HSE predicts that a (110) slab of Ag3CuAl2 (#99) (6.4-Å-thick slab) has a density of states within about 0.2 eV of the Fermi level of 0.271 states/eV per atom.
HSE gives the neutral V_O defect (2-fold site) in KLaTi2O6 (#12) (30-atom supercell, referenced to the pure elements) a formation energy of 5.85 eV.
GGA-PBEsol predicts that a (0001) film of Cu2Sn3 (about 13 Å thick, with In for the outermost Sn) has a mean distance to the nearest neighbour of 2.613 Å, a height between the outermost atoms of 10.73 Å and a distance from a replaced site to the nearest atom of the rest of the film of 2.685 Å.
HSEsol gives the (110) surface of YScN2 (I41/amd) (6.6 Å film) a calculated band gap of 2.00 eV.